Computed values

[r2SCAN meta-GGA] N on O's site near the interface of SiO2 on Si(001), 0.5 Å into the amorphous SiO2 from interface 2, at a site bonded to 2 Si (remark: one site in one model; includes a wider rearrangement of the stack; the same calculation in HSE06 missed its lab check): effective correlation energy U (charge 0) = 1.34 eV
[LAK ΔSCF on r²SCAN geometries] amorphous InZnO_x (In/Zn = 1/2), O atom (of a hydroxyl; neighbours Zn at 1.97 Å (which has 4 O), Zn at 2.02 Å (4 O), Zn at 2.14 Å (4 O); H at 0.969 Å; 0.97 Å from the defect) at interstitial H (charge -1; as a hydroxyl; nearest metals Zn at 2.5 Å, Zn at 2.6 Å, Zn at 2.7 Å, Zn at 2.8 Å and Zn at 2.9 Å) (remark: a learned potential made the glass; it may ionize in a larger cell; metals trap two of the electrons, and in HSE06 such forms are almost never as stable as charge +1; includes a lasting rearrangement of the glass; without the cell's charged background, about 0.2 eV higher per unit of positive charge): core-level O 1s binding-energy shift (relative to its element's mean in the defect-free film) = 1.84 eV
[HSE06 hybrid DFT] V_O–2H complex near the a-SiO2/β-Ga2O3(-201) interface, 1.0 Å into the β-Ga2O3 from interface 1 (remark: one site in one model): net spin moment (charge state +1) = 1 μB, largest Hirshfeld spin of one atom, on Ga (charge state +1) = 0.52 μB
[DD-RSH-CAM] hafnon (HfSiO4), iridium on the hafnium site (Ir_Hf) (remark: this charge state isn't settled): distance from the Ir atom to its nearest neighbour, O (charge +3) = 1.91 Å, displacement of the Ir atom from the lattice site (charge +3) = 0.24 Å, distance from the Ir atom to its nearest neighbour, O (charge +2) = 1.94 Å, displacement of the Ir atom from the lattice site (charge +2) = 0.36 Å, distance from the Ir atom to its nearest neighbour, O (charge +1) = 1.99 Å, displacement of the Ir atom from the lattice site (charge +1) = 0.23 Å
[r²SCAN+rVV10 on r²SCAN geometries] one extra Sb atom in phosphosilicate glass whose P:Si atomic ratio is 1:8, mean over cells' lowest sites (remark: not checked against measurements; the glass is a bond-switching model): transition level above valence band (+3/+2) = 0.81 eV, transition level above valence band (+2/+1) = 1.68 eV, transition level above valence band (+1/0) = 2.92 eV, transition level above valence band (0/-1) = 4.12 eV
[RPBE//r²SCAN+rVV10] unpassivated clean GaAs(110) surface, reaction Sb(CH3)3(g) → Sb(CH3)2* + CH3* (dissociative adsorption; Sb(CH3)2 goes to the As atom and CH3 to the Ga atom) at two bonded surface atoms (bare Ga and bare As), 1.35 nm² cell (remark: not checked against measurements): adsorption energy before reaction (negative if bound) = -0.13 eV, reaction energy (from the separated reactants to the product) = -0.13 eV
[DFT (PBEsol)] hydroxylated α-cristobalite SiO2(101) (single silanols, 4.9 OH/nm²), band of the Hf-O stretch of OH bonded to Hf (one mode per cell) at the reacting site before the step Hf-O-H* + Zr(NMe2)4 → Hf-O-Zr(NMe2)3* + HNMe2 (earlier: HfCl4 binds at O-H and loses Cl as HCl, then H2O replaces the grafted group's Cl with OH, releasing HCl (three times)), 1.6 nm² cell (remark: such values missed their lab check in r2SCAN+rVV10; less sure, as it couples to atoms that were held): harmonic wavenumber = 700 cm-1
[DD-r²SCAN + one-dimensional multiphonon theory with HSE06 coupling] beta-Si3N4 (P63/m), C on Si's site next to C on Si's site, net spin 1 μB at charge +1 and 0 μB at charge 0, in a metastable form at charge 0 (remark: the pair isn't bound at some charges; from an extrapolated curve; such values missed their lab check badly, and real capture can be far faster): direct multiphonon capture cross-section at 300 K (hole capture at charge 0) = 2.7e-16 cm²